Calculated properties

Task: estimate the r2SCAN meta-GGA result for amorphous SiO2/HfO2 with an oxide layer of 75% V and 25% Ta (remark: a learned potential made the glass).
Answer: threshold voltage shift ΔVth -0.383 V, thickness increase 3.59 Å and excess energy per cation over the crystalline oxide -0.123 eV

Q: What does HSE06 with r2SCAN's spin-orbit shift give for InOCl/HfS2 bilayer?
A: The calculated Eg(HfS2) is 2.01 eV and the calculated Eg(InOCl) is 4.25 eV.